Simulation summary

formula; case; theory; remark; result
Sb in place of Si at the interface of Er3Si5(0001) on Si(111); 1.3×10¹⁴ per cm²; HSE06 hybrid DFT; "a lone dopant may differ; an idealized interface; the same calculation in r2SCAN failed its lab check"; "Φ_Bn 0.11 eV; Schottky barrier height to p-type material, φ_Bp 1.04 eV"
Hf-terminated orthorhombic perovskite-type SrHfO3(101) with a NiAl(110) overlayer; -; r²SCAN+rVV10 with HSE06 band edges; -; n-type barrier height 2.69 eV